Crystal, Symmetry, System, Functional, Formation energy [eV]
In2Al3P4Sb, Cm, "neutral P interstitial, 30-atom cell, from the pure elements", PET-OMat-S (machine-learned potential), 2.22